[DD-r2SCAN] monoclinic HfO2 in P21/c, interstitial B, net spin 1 μB at charge +2 and 0 μB at charge +1, in a metastable form at charge +1 (remark: one charge is never the lowest (negative U); the host also self-traps holes; such values missed their lab check): emission linewidth at 0 K for hole capture by the +1 charge state = 0.61 eV